Simulation summary

Task: estimate the PBEsol on HSE06 geometries result for an Ir interstitial defect in baddeleyite-type HfO$_2$ (charge +2, spin 1/2, about Ci symmetry, nucleus: O with 4 Hf at 2.19 to 2.28 Å, 2.64 Å from the atom with the most spin, mean of 2 alike) (remark: the sign means little, as η is near 1).
Answer: nuclear quadrupole coupling constant of ¹⁷O -1.95 MHz

Task: estimate the DFT (r2SCAN) result for a substitutional Ru impurity at the Ti site in rutile TiO$_2$ (P4$_2$/mnm) (μ$_{tot}$(q = 0) = 2 μB, μ$_{tot}$(q = -1) = 1 μB) (remark: depends on the cell's size; this method missed its lab check).
Answer: transition level ε(0/-) measured from the VBM 1.56 eV and transition level ε(0/-) measured down from the CBM 0.65 eV

Task: estimate the hybrid DFT (HSE06) result for the complex formed by a substitutional Ga impurity at the Zr site and a substitutional F impurity at the O site in monoclinic ZrO$_2$ (charge -1, spin 1/2, on the O site with 3 Zr at a mean 2.09 Å, about C1 symmetry, nucleus: O with 3 Zr at 2.08 to 2.18 Å, 2.48 Å from the atom with the most spin) (remark: this charge is never the stable one).
Answer: p contribution to the site's PAW-sphere spin magnetisation 0.013 electrons

Q: What does PBEsol on r2SCAN geometries give for Ca diffusion via vacancies in orthorhombic MoN (Pnma) (Mo-site substitution plus Mo vacancy, b < c < a cell convention) (remark: not checked against measurements; the perfect host can distort, which makes this less sure; a structure wasn't relaxed in its final electronic state)?
A: The solute–vacancy binding energy (positive = attractive) is 0.51 eV.

Task: estimate the transition-state theory with Eckart tunneling on PBE0-D3(BJ)//ωB97X-D3(BJ) result for the gas-phase protolysis Ru(OH)2F3 + H2O → Ru(OH)3F2 + HF (remark: the same calculation in ωB97M-V missed its lab check on rates).
Answer: base-10 logarithm of the limiting high-pressure rate constant k$_∞$ in cm³ molecule⁻¹ s⁻¹ at 100 °C -14.5, base-10 logarithm of the limiting high-pressure rate constant k$_∞$ in cm³ molecule⁻¹ s⁻¹ at 200 °C -14.3, base-10 logarithm of the limiting high-pressure rate constant k$_∞$ in cm³ molecule⁻¹ s⁻¹ at 300 °C -14.2 and base-10 logarithm of the limiting high-pressure rate constant k$_∞$ in cm³ molecule⁻¹ s⁻¹ at 400 °C -14.1

Q: What does LAK on r2SCAN geometries give for an O atom (bonded to 1 In and 2 Ga; 3.34 Å from the defect) (the higher in coupling of 2 such) at an O vacancy (charge 0; the missing O was bonded to 3 In and 1 Ga; nearest metals In at 1.7 Å, Ga at 2.1 Å, In at 2.3 Å, In at 2.4 Å and Ga at 3.0 Å) in amorphous In-Ga-O with In:Ga = 1:2 (remark: such values missed their lab check; a learned potential made the glass)?
A: The C_Q (e²qQ/h) of ¹⁷O is -2.46 MHz.

Task: estimate the PBEsol at r2SCAN's lattice result for the complex formed by a substitutional F impurity at the O site and a substitutional Al impurity at the Si site in orthorhombic Si$_2$N$_2$O (Cmc2$_1$) (charge 0, C1 symmetry, atom: the defect's Al, with 3 N and 1 F as neighbours).
Answer: highest single-atom vibrational wavenumber with all other atoms frozen 570 1/cm

Q: What does r2SCAN+rVV10 give for the band of the Hf-O stretch of OH bonded to Hf and Zr (one mode per cell) at the reacting site after the step Zr-O-H* + HfCl4 → Zr-O-HfCl3* + HCl (earlier: ZrCl4 binds at O-H and loses Cl as HCl, then H2O replaces the grafted group's Cl with OH, releasing HCl (three times)) on hydroxylated α-cristobalite SiO$_2$(101) (single silanols, 4.9 OH/nm²) (computational cell 1.6 nm² in area) (remark: the product may have lower forms; less sure, as it couples to atoms that were held)?
A: The contrib. of named motion to band is 59 %.